{"compound": "Cs2NaTiCl6", "space_group": "Fm-3m", "method": "PET-OMat-S (machine-learned potential)", "longitudinal sound velocity vl (polycrystalline) [km s⁻¹]": 3.343, "S-wave velocity of the polycrystalline material [km s⁻¹]": 1.885, "Debye temperature from elastic constants [K]": 202.2}
{"compound": "cubic strontium polonide", "space_group": "Fm-3m", "method": "HSE06", "longitudinal sound velocity vl (polycrystalline) [km s⁻¹]": 3.063, "S-wave velocity of the polycrystalline material [km s⁻¹]": 1.759, "Debye temperature from elastic constants [K]": 169.9}
{"compound": "Ba3Sr3Bi2SbCl3", "space_group": "Cm", "method": "HISS", "longitudinal sound velocity vl (polycrystalline) [km s⁻¹]": 2.185, "S-wave velocity of the polycrystalline material [km s⁻¹]": 1.237, "Debye temperature from elastic constants [K]": 121.1}
{"compound": "cubic Y3GeC", "space_group": "Pm-3m", "method": "PET-MAD-S 1.6 (machine-learned potential)", "longitudinal sound velocity vl (polycrystalline) [km s⁻¹]": 5.584, "S-wave velocity of the polycrystalline material [km s⁻¹]": 3.348, "Debye temperature from elastic constants [K]": 392.4}
{"compound": "monoclinic Sc6AsP2Sb3", "space_group": "C2/m", "method": "PBEsol", "longitudinal sound velocity vl (polycrystalline) [km s⁻¹]": 5.407, "S-wave velocity of the polycrystalline material [km s⁻¹]": 3.024, "Debye temperature from elastic constants [K]": 361.3}
{"compound": "tetragonal MgAlFe2Ni4C2", "space_group": "I4/mmm", "method": "PBEsol", "longitudinal sound velocity vl (polycrystalline) [km s⁻¹]": 7.396, "S-wave velocity of the polycrystalline material [km s⁻¹]": 4.044, "Debye temperature from elastic constants [K]": 615.4}
{"compound": "monoclinic Zr6CN4O", "space_group": "C2", "method": "PBEsol", "longitudinal sound velocity vl (polycrystalline) [km s⁻¹]": 7.809, "S-wave velocity of the polycrystalline material [km s⁻¹]": 4.502, "Debye temperature from elastic constants [K]": 650.4}
{"compound": "cubic zirconium disulphide", "space_group": "Fd-3m", "method": "PET-OMAD-S (machine-learned potential)", "longitudinal sound velocity vl (polycrystalline) [km s⁻¹]": 4.583, "S-wave velocity of the polycrystalline material [km s⁻¹]": 2.700, "Debye temperature from elastic constants [K]": 315.3}
{"compound": "Hf2AgPdCu2", "space_group": "I4/mmm", "method": "PBEsol", "longitudinal sound velocity vl (polycrystalline) [km s⁻¹]": 4.365, "S-wave velocity of the polycrystalline material [km s⁻¹]": 2.134, "Debye temperature from elastic constants [K]": 283.5}
{"compound": "orthorhombic Fe2Co5Si", "space_group": "Pbam", "method": "PBEsol", "longitudinal sound velocity vl (polycrystalline) [km s⁻¹]": 6.382, "S-wave velocity of the polycrystalline material [km s⁻¹]": 3.288, "Debye temperature from elastic constants [K]": 500.1}
{"compound": "Co3Cu", "space_group": "P4/mmm", "method": "PBEsol", "longitudinal sound velocity vl (polycrystalline) [km s⁻¹]": 6.016, "S-wave velocity of the polycrystalline material [km s⁻¹]": 3.150, "Debye temperature from elastic constants [K]": 476.6}
{"compound": "tetragonal Zr8Ga3Co", "space_group": "P422", "method": "PBEsol", "longitudinal sound velocity vl (polycrystalline) [km s⁻¹]": 4.542, "S-wave velocity of the polycrystalline material [km s⁻¹]": 1.809, "Debye temperature from elastic constants [K]": 227.9}
{"compound": "antiperovskite Sr3SnO", "method": "PBEsol", "longitudinal sound velocity vl (polycrystalline) [km s⁻¹]": 4.481, "S-wave velocity of the polycrystalline material [km s⁻¹]": 2.772, "Debye temperature from elastic constants [K]": 305.2}
{"compound": "rock-salt calcium monoselenide", "method": "r2SCAN", "longitudinal sound velocity vl (polycrystalline) [km s⁻¹]": 5.160, "S-wave velocity of the polycrystalline material [km s⁻¹]": 3.097, "Debye temperature from elastic constants [K]": 343.3}
{"compound": "tetragonal Nb3MoAl4", "space_group": "I4mm", "method": "PBEsol", "longitudinal sound velocity vl (polycrystalline) [km s⁻¹]": 6.120, "S-wave velocity of the polycrystalline material [km s⁻¹]": 3.201, "Debye temperature from elastic constants [K]": 418.9}
{"compound": "orthorhombic ordered Si0.75Ge0.25C", "space_group": "Amm2", "method": "GFN1-xTB (tight binding)", "longitudinal sound velocity vl (polycrystalline) [km s⁻¹]": 9.587, "S-wave velocity of the polycrystalline material [km s⁻¹]": 5.441, "Debye temperature from elastic constants [K]": 784.4}
{"compound": "Mo8Rh4AlNi3", "space_group": "I4/mmm", "method": "PBEsol", "longitudinal sound velocity vl (polycrystalline) [km s⁻¹]": 6.285, "S-wave velocity of the polycrystalline material [km s⁻¹]": 3.271, "Debye temperature from elastic constants [K]": 454.4}
{"compound": "cubic Mg4SeO3", "space_group": "Pm-3m", "method": "vdW-DF2", "longitudinal sound velocity vl (polycrystalline) [km s⁻¹]": 7.454, "S-wave velocity of the polycrystalline material [km s⁻¹]": 4.519, "Debye temperature from elastic constants [K]": 628.6}
{"compound": "Hf2CrN3", "space_group": "Immm", "method": "PBEsol", "longitudinal sound velocity vl (polycrystalline) [km s⁻¹]": 6.257, "S-wave velocity of the polycrystalline material [km s⁻¹]": 3.552, "Debye temperature from elastic constants [K]": 535.3}
{"compound": "Ba4Sn3Ge9", "space_group": "Cm", "method": "PBEsol", "longitudinal sound velocity vl (polycrystalline) [km s⁻¹]": 3.692, "S-wave velocity of the polycrystalline material [km s⁻¹]": 2.169, "Debye temperature from elastic constants [K]": 244.2}
{"compound": "cubic CaY2O4", "space_group": "Fd-3m", "method": "PBEsol", "longitudinal sound velocity vl (polycrystalline) [km s⁻¹]": 6.547, "S-wave velocity of the polycrystalline material [km s⁻¹]": 3.358, "Debye temperature from elastic constants [K]": 449.0}
{"compound": "monoclinic In2GaAl2BAs6", "space_group": "Cm", "method": "PET-OMAD-S (machine-learned potential)", "longitudinal sound velocity vl (polycrystalline) [km s⁻¹]": 4.765, "S-wave velocity of the polycrystalline material [km s⁻¹]": 2.644, "Debye temperature from elastic constants [K]": 309.8}
{"compound": "InAl4As3Sb2", "space_group": "Imm2", "method": "PBEsol", "longitudinal sound velocity vl (polycrystalline) [km s⁻¹]": 4.861, "S-wave velocity of the polycrystalline material [km s⁻¹]": 2.696, "Debye temperature from elastic constants [K]": 300.3}
{"compound": "cubic RhCo3", "space_group": "Pm-3m", "method": "r2SCAN", "remark": "doubtful", "longitudinal sound velocity vl (polycrystalline) [km s⁻¹]": 5.945, "S-wave velocity of the polycrystalline material [km s⁻¹]": 3.197, "Debye temperature from elastic constants [K]": 465.6}
{"compound": "cubic Cr4SnS8", "space_group": "F-43m", "method": "MACE-MPA-0 (machine-learned potential)", "longitudinal sound velocity vl (polycrystalline) [km s⁻¹]": 4.494, "S-wave velocity of the polycrystalline material [km s⁻¹]": 2.355, "Debye temperature from elastic constants [K]": 289.1}
{"compound": "SnSi7GeC", "space_group": "Cm", "method": "MACE-MPA-0 (machine-learned potential)", "longitudinal sound velocity vl (polycrystalline) [km s⁻¹]": 5.862, "S-wave velocity of the polycrystalline material [km s⁻¹]": 3.191, "Debye temperature from elastic constants [K]": 392.3}
{"compound": "monoclinic InAl3P2Sb2", "space_group": "C2", "method": "PBEsol", "longitudinal sound velocity vl (polycrystalline) [km s⁻¹]": 5.172, "S-wave velocity of the polycrystalline material [km s⁻¹]": 2.856, "Debye temperature from elastic constants [K]": 321.6}
{"compound": "rhombohedral B12SbP", "space_group": "R3m", "method": "PBEsol", "longitudinal sound velocity vl (polycrystalline) [km s⁻¹]": 10.56, "S-wave velocity of the polycrystalline material [km s⁻¹]": 6.684, "Debye temperature from elastic constants [K]": 1035}
{"compound": "cubic CaAuAgIn", "space_group": "F-43m", "method": "PET-OMAD-S (machine-learned potential)", "longitudinal sound velocity vl (polycrystalline) [km s⁻¹]": 3.230, "S-wave velocity of the polycrystalline material [km s⁻¹]": 1.504, "Debye temperature from elastic constants [K]": 184.2}
{"compound": "monoclinic Cs2KInF4", "space_group": "Cm", "method": "PBEsol", "longitudinal sound velocity vl (polycrystalline) [km s⁻¹]": 2.520, "S-wave velocity of the polycrystalline material [km s⁻¹]": 1.226, "Debye temperature from elastic constants [K]": 141.6}
{"compound": "monoclinic ZrNbIr10", "space_group": "C2/m", "method": "PBEsol", "longitudinal sound velocity vl (polycrystalline) [km s⁻¹]": 5.508, "S-wave velocity of the polycrystalline material [km s⁻¹]": 3.179, "Debye temperature from elastic constants [K]": 429.3}
{"compound": "orthorhombic PdNiPtSi2", "space_group": "Pmc21", "method": "PBEsol", "longitudinal sound velocity vl (polycrystalline) [km s⁻¹]": 5.042, "S-wave velocity of the polycrystalline material [km s⁻¹]": 2.156, "Debye temperature from elastic constants [K]": 307.7}